{"compound": "Si(111), with one OH on each top Si atom", "system": "reaction O-H* + AlMe3 → O-AlMe2* + CH4 (first ligand exchange), 1.15 nm² supercell", "method": "transition-state theory on rev-vdW-DF2//r2SCAN+rVV10", "remark": "r2SCAN+rVV10 missed its lab check on barriers", "log10(r/s⁻¹) per free site from the gas at 1 Torr and 300 °C": 4.6, "log10(r/s⁻¹) per free site from the gas at 1 Torr and 400 °C": 3.8, "log10(kf/s⁻¹) at 100 °C starting from the adsorbed pre-reaction complex": 7.7, "log10(kf/s⁻¹) at 200 °C starting from the adsorbed pre-reaction complex": 8.8, "log10(kf/s⁻¹) at 300 °C starting from the adsorbed pre-reaction complex": 9.5, "log10(kf/s⁻¹) at 400 °C starting from the adsorbed pre-reaction complex": 10.0}
{"compound": "reaction Ni(CH2CHCH2)(Cp)* → Ni(Cp)* + CH2CHCH2* on Ni/Si-terminated NiSi(111) precovered with 2.6 H per nm²", "system": "surface cell area 1.16 nm²", "method": "harmonic transition-state theory on rev-vdW-DF2", "remark": "this method missed its lab check on clean surfaces' barriers; the barrier may be too high, as the path starts above the reactants' lowest state; the layer rearranges into a higher form than its reference, and a lower one may exist; may be too fast, as any rise to the separated fragments isn't counted", "log10 of the reactive sticking coefficient at 300 °C, neglecting site blocking by the layer": -2.2}
{"compound": "normal spinel magnesium aluminate", "system": "Auᵢ defect", "method": "r²SCAN", "nearest-neighbour Au–O distance, charge state +5 [Å]": 1.98, "nearest-neighbour Au–O distance, charge state +3 [Å]": 1.86, "nearest-neighbour Au–O distance, charge state +2 [Å]": 1.86, "nearest-neighbour Au–O distance, charge state +1 [Å]": 1.88, "nearest-neighbour Au–O distance, charge state -1 [Å]": 2.25}
{"compound": "lone W adatom on two epitaxial Rh monolayers strained to the in-plane lattice of the underlying Ir(111)", "method": "r2SCAN+rVV10", "remark": "this method missed its lab check on metal adatoms; the program warned about an electronic state; the slab's magnetism may be an artefact; the added element's arrangement is assumed", "energy change on adsorbing an isolated atom on the surface (negative if bound) [eV]": -6.823}
{"compound": "clean (110)-oriented RuAl surface", "system": "C atom (bonded to H, 2 C and Ru; one of 4 alike) of intact adsorbed (benzene)(1,3-cyclohexadiene)ruthenium, θ = 1.00 nm⁻²", "method": "RPBE ΔSCF on r2SCAN+rVV10 geometries", "remark": "not checked against measurements; partly dissociated, with a bond stretched by over 18%; at best metastable, as a reacted form is lower", "core-level C 1s binding-energy shift (relative to C bonded to H, 2 C and Ru in gaseous Ru(C6H6)(chd), a weighted mean over 8 such atoms, after adding the adsorbate-free surface's work function) [eV]": -1.13}
{"compound": "a single Co adatom on Au(111) under 1.5% of biaxial tension", "method": "r2SCAN+rVV10", "shortest adatom–Au bond length at the saddle point of the hop with the lowest activation energy [Å]": 2.45, "height above the topmost atom of the clean surface at the saddle point of the lowest-barrier hop [Å]": 1.66, "atoms-in-molecules (AIM) charge at the saddle point of the minimum-barrier hop [e]": 0.50, "abs(ms) of the adatom from Hirshfeld partitioning, saddle point of the lowest-barrier hop [μ_B]": 2.18}
{"compound": "the reaction Al(CH3CH(CH2)CH3)F2* → AlF2* + CH3CH(CH2)CH3* on Al-terminated NiAl(100)", "method": "optB88-vdW//rev-vdW-DF2", "remark": "the same calculation in rev-vdW-DF2 missed its lab check", "activation energy from the adsorbed reactant [eV]": 0.77, "energy of the activated complex relative to the reactant in the gas phase [eV]": -1.98}
{"compound": "amorphous Ga-Zn oxide (Ga:Zn = 1:5)", "system": "O atom (bonded to 1 Ga and 3 Zn; 3.69 Å from the defect) at interstitial H (charge -1; as a hydroxyl; nearest metals Ga at 2.2 Å, Ga at 2.5 Å, Zn at 2.6 Å, Zn at 2.6 Å and Zn at 2.9 Å)", "method": "r²SCAN", "remark": "such values missed their lab check; a learned potential made the glass; it may ionize in a larger cell; metals trap two of the electrons, and in HSE06 such forms are almost never as stable as charge +1", "NQCC C_Q for ¹⁷O [MHz]": 3.49, "EFG tensor asymmetry": 0.32}